DFT results

Task: estimate the HSE06 result for H interstitial in amorphous InGaZnO4 (cooling rate 3 K/ps) (168-atom sample no. 7, Fermi level at the conduction band minimum, against ½H2) (remark: a learned potential made the glass; not checked against measurements).
Answer: minimum formation energy among the sites for charge +1 -0.76 eV, formation energy at the most stable site in charge state -1 (hydride only at charge -1) 0.70 eV and defect formation energy at the lowest-energy site (q = -1, OH beside two trapped electrons) 0.14 eV

Task: estimate the DD-PBE0 result for interstitial H in amorphous In-Ga oxide (In:Ga = 1:5) (180-atom sample no. 3, Fermi level at the conduction band minimum, against ½H2) (remark: a learned potential made the glass; not checked against measurements).
Answer: minimum formation energy among the sites for charge +1 -0.58 eV and formation energy at the most stable site in charge state -1 (hydride only at charge -1) 0.23 eV

Q: What does r²SCAN give for hydrogen interstitial (H_i) in a-In-Ga-Zn-O with In:Ga:Zn = 1:1:2 (162-atom sample no. 8, Fermi level at the conduction band minimum, against ½H2) (remark: a learned potential made the glass; not checked against measurements)?
A: The minimum formation energy among the sites for charge +1 is -1.05 eV and the formation energy at the most stable site in charge state -1 (hydride only at charge -1) is 0.84 eV.

Q: What does HSE06 (relaxed in HSE06) give for hydrogen interstitial defect in a-Ga-Zn-O, Ga/Zn = 5/1 (174-atom sample no. 1, Fermi level at the conduction band minimum, against ½H2) (remark: a learned potential made the glass; not checked against measurements; includes a lasting rearrangement of the glass)?
A: The defect formation energy at the lowest-energy site (q = -1, OH beside two trapped electrons) is 0.14 eV.

Task: estimate the r²SCAN result for hydrogen interstitial (H_i) in a-In-Ga-Zn-O with In:Ga:Zn = 5:1:3 (168-atom sample no. 3, Fermi level at the conduction band minimum, against ½H2) (remark: a learned potential made the glass; not checked against measurements).
Answer: minimum formation energy among the sites for charge +1 -1.52 eV and formation energy at the most stable site in charge state -1 (hydride only at charge -1) 1.36 eV

Task: estimate the r²SCAN result for hydrogen interstitial (H_i) in a-In-Ga-Zn-O with In:Ga:Zn = 4:2:3 (168-atom sample no. 6, Fermi level at the conduction band minimum, against ½H2) (remark: a learned potential made the glass; not checked against measurements).
Answer: minimum formation energy among the sites for charge +1 -1.36 eV and formation energy at the most stable site in charge state -1 (hydride only at charge -1) 0.92 eV

Q: What does HSE06 give for interstitial H in amorphous Ga-Zn oxide (Ga:Zn = 2:1) (168-atom sample no. 1, Fermi level at the conduction band minimum, against ½H2) (remark: a learned potential made the glass; not checked against measurements)?
A: The minimum formation energy among the sites for charge +1 is -0.22 eV and the formation energy at the most stable site in charge state -1 (hydride only at charge -1) is -0.03 eV.

Task: estimate the DD-PBE0 result for interstitial H in amorphous In-Ga oxide (In:Ga = 1:1) (180-atom sample no. 3, Fermi level at the conduction band minimum, against ½H2) (remark: a learned potential made the glass; not checked against measurements; includes a lasting rearrangement of the glass).
Answer: defect formation energy at the lowest-energy site (q = -1, OH beside two trapped electrons) -0.10 eV

Q: What does HSE06 give for hydrogen interstitial (H_i) in a-In-Ga-Zn-O with In:Ga:Zn = 2:1:1 (171-atom sample no. 1, Fermi level at the conduction band minimum, against ½H2) (remark: a learned potential made the glass; not checked against measurements; includes a lasting rearrangement of the glass)?
A: The defect formation energy at the lowest-energy site (q = -1, OH beside two trapped electrons) is 0.06 eV.

Q: What does HSE06 (relaxed in HSE06) give for V_O defect in amorphous In-Ga-Zn oxide, In/Ga/Zn = 4/1/1 (174-atom sample no. 2, Fermi level at the conduction band minimum, against ½O2) (remark: a learned potential made the glass; not checked against measurements)?
A: The minimum formation energy among the sites for charge 0 is 2.35 eV.

Q: What does HISS give for hydrogen interstitial defect in a-Ga-Zn-O, Ga/Zn = 1/1 (162-atom sample no. 4, Fermi level at the conduction band minimum, against ½H2) (remark: a learned potential made the glass; not checked against measurements; includes a lasting rearrangement of the glass)?
A: The defect formation energy at the lowest-energy site (q = -1, OH beside two trapped electrons) is -0.13 eV.

Q: What does r²SCAN give for interstitial H in amorphous In-Ga-Zn oxide (In:Ga:Zn = 1:1:4) (156-atom sample no. 5, Fermi level at the conduction band minimum, against ½H2) (remark: a learned potential made the glass; not checked against measurements)?
A: The minimum formation energy among the sites for charge +1 is -1.12 eV and the formation energy at the most stable site in charge state -1 (hydride only at charge -1) is 0.79 eV.

Task: estimate the r²SCAN result for interstitial H in amorphous Ga-Zn oxide (Ga:Zn = 1:2) (156-atom sample no. 1, Fermi level at the conduction band minimum, against ½H2) (remark: a learned potential made the glass; not checked against measurements).
Answer: minimum formation energy among the sites for charge +1 -0.69 eV, formation energy at the most stable site in charge state -1 (hydride only at charge -1) 0.29 eV and defect formation energy at the lowest-energy site (q = -1, OH beside two trapped electrons) 0.32 eV

Q: What does HSE06 (relaxed in HSE06) give for V_O defect in amorphous In-Zn oxide, In/Zn = 2/1 (168-atom sample no. 2, Fermi level at the conduction band minimum, against ½O2) (remark: a learned potential made the glass; not checked against measurements)?
A: The minimum formation energy among the sites for charge +2 is 1.20 eV and the minimum formation energy among the sites for charge 0 is 2.43 eV.

Q: What does r²SCAN give for hydrogen interstitial (H_i) in a-In-Ga-Sn-O with In:Ga:Sn = 4:1:1 (155-atom sample no. 1, Fermi level at the conduction band minimum, against ½H2) (remark: a learned potential made the glass; not checked against measurements; the trap may ionise in a larger cell)?
A: The defect formation energy at the lowest-energy site (q = -1, OH beside two trapped electrons) is 0.26 eV.

Q: What does HISS give for V_O defect in amorphous In-Ga-Zn oxide, In/Ga/Zn = 3/2/1 (174-atom sample no. 1, Fermi level at the conduction band minimum, against ½O2) (remark: a learned potential made the glass; not checked against measurements)?
A: The minimum formation energy among the sites for charge +2 is 2.85 eV and the minimum formation energy among the sites for charge 0 is 2.74 eV.

Q: What does HISS give for V_O defect in amorphous In-Ga-Zn oxide, In/Ga/Zn = 2/1/2 (161-atom sample no. 5, Fermi level at the conduction band minimum, against ½O2) (remark: a learned potential made the glass; not checked against measurements; corrected for the glass's own relaxation)?
A: The minimum formation energy among the sites for charge +2 is 2.81 eV.

Task: estimate the HSE06 result for an O vacancy in amorphous Ga2O3 (180-atom sample no. 5, Fermi level at the conduction band minimum, against ½O2) (remark: a learned potential made the glass; not checked against measurements; corrected for the glass's own relaxation).
Answer: minimum formation energy among the sites for charge +2 3.15 eV and minimum formation energy among the sites for charge 0 2.72 eV

Task: estimate the r²SCAN result for interstitial H in amorphous In-Zn oxide (In:Zn = 1:1) (162-atom sample no. 4, Fermi level at the conduction band minimum, against ½H2) (remark: a learned potential made the glass; not checked against measurements).
Answer: formation energy at the most stable site in charge state -1 (hydride only at charge -1) 0.96 eV

Q: What does HISS give for hydrogen interstitial defect in a-In-W-O, In/W = 14/1 (156-atom sample no. 1, Fermi level at the conduction band minimum, against ½H2) (remark: a learned potential made the glass; not checked against measurements)?
A: The minimum formation energy among the sites for charge +1 is -1.33 eV and the formation energy at the most stable site in charge state -1 (hydride only at charge -1) is 0.86 eV.

Q: What does DD-PBE0 give for interstitial H in amorphous In2O3 (180-atom sample no. 4, Fermi level at the conduction band minimum, against ½H2) (remark: a learned potential made the glass; not checked against measurements)?
A: The minimum formation energy among the sites for charge +1 is -1.46 eV and the formation energy at the most stable site in charge state -1 (hydride only at charge -1) is 0.34 eV.

Q: What does HSE06 (relaxed in HSE06) give for hydrogen interstitial (H_i) in a-In-Ga-Zn-O with In:Ga:Zn = 3:1:2 (168-atom sample no. 2, Fermi level at the conduction band minimum, against ½H2) (remark: a learned potential made the glass; not checked against measurements)?
A: The minimum formation energy among the sites for charge +1 is -1.39 eV and the formation energy at the most stable site in charge state -1 (hydride only at charge -1) is 0.60 eV.

Task: estimate the HSE06 (relaxed in HSE06) result for V_O defect in amorphous In-Ga-Zn oxide, In/Ga/Zn = 1/3/6 (mean over samples, Fermi level at the conduction band minimum, against ½O2) (remark: a learned potential made the glass; not checked against measurements).
Answer: minimum formation energy among the sites for charge +2 2.68 eV and minimum formation energy among the sites for charge 0 2.52 eV

Q: What does r²SCAN give for interstitial H in amorphous In-Ga-Zn oxide (In:Ga:Zn = 5:1:6) (162-atom sample no. 2, Fermi level at the conduction band minimum, against ½H2) (remark: a learned potential made the glass; not checked against measurements; the trap may ionise in a larger cell; includes a lasting rearrangement of the glass)?
A: The defect formation energy at the lowest-energy site (q = -1, OH beside two trapped electrons) is 0.02 eV.

Task: estimate the DD-PBE0 result for interstitial H in amorphous In-Ga-Zn oxide (In:Ga:Zn = 2:2:1) (168-atom sample no. 1, Fermi level at the conduction band minimum, against ½H2) (remark: a learned potential made the glass; not checked against measurements).
Answer: minimum formation energy among the sites for charge +1 -0.54 eV and formation energy at the most stable site in charge state -1 (hydride only at charge -1) 0.44 eV

Task: estimate the HSE06 result for hydrogen interstitial defect in a-In-Ga-O, In/Ga = 3/1 (180-atom sample no. 5, Fermi level at the conduction band minimum, against ½H2) (remark: a learned potential made the glass; not checked against measurements).
Answer: minimum formation energy among the sites for charge +1 -1.45 eV, formation energy at the most stable site in charge state -1 (hydride only at charge -1) 1.07 eV and defect formation energy at the lowest-energy site (q = -1, OH beside two trapped electrons) 0.20 eV

Task: estimate the HISS result for hydrogen interstitial (H_i) in a-In-Ga-Zn-O with In:Ga:Zn = 1:2:1 (171-atom sample no. 4, Fermi level at the conduction band minimum, against ½H2) (remark: a learned potential made the glass; not checked against measurements; includes a lasting rearrangement of the glass).
Answer: defect formation energy at the lowest-energy site (q = -1, OH beside two trapped electrons) 0.47 eV

Q: What does HSE06 give for V_O defect in amorphous In-Ga-Zn oxide, In/Ga/Zn = 3/1/1 (168-atom sample no. 3, Fermi level at the conduction band minimum, against ½O2) (remark: a learned potential made the glass; not checked against measurements)?
A: The minimum formation energy among the sites for charge +2 is 1.70 eV and the minimum formation energy among the sites for charge 0 is 2.18 eV.

Q: What does HISS give for hydrogen interstitial defect in a-In-Zn-O, In/Zn = 1/2 (156-atom sample no. 3, Fermi level at the conduction band minimum, against ½H2) (remark: a learned potential made the glass; not checked against measurements)?
A: The minimum formation energy among the sites for charge +1 is -1.09 eV and the formation energy at the most stable site in charge state -1 (hydride only at charge -1) is 0.33 eV.

Task: estimate the HISS result for an O vacancy in amorphous In-Ga oxide (In:Ga = 2:1) (180-atom sample no. 8, Fermi level at the conduction band minimum, against ½O2) (remark: a learned potential made the glass; not checked against measurements).
Answer: minimum formation energy among the sites for charge +2 1.66 eV and minimum formation energy among the sites for charge 0 2.61 eV

Task: estimate the HSE06 result for V_O defect in amorphous In-Zn oxide, In/Zn = 5/1 (174-atom sample no. 5, Fermi level at the conduction band minimum, against ½O2) (remark: a learned potential made the glass; not checked against measurements; the neutral vacancy may ionise in a larger cell).
Answer: minimum formation energy among the sites for charge 0 2.18 eV

Task: estimate the HISS result for V_O defect in amorphous Ga-Zn oxide, Ga/Zn = 1/5 (150-atom sample no. 1, Fermi level at the conduction band minimum, against ½O2) (remark: a learned potential made the glass; not checked against measurements; corrected for the glass's own relaxation).
Answer: minimum formation energy among the sites for charge +2 3.95 eV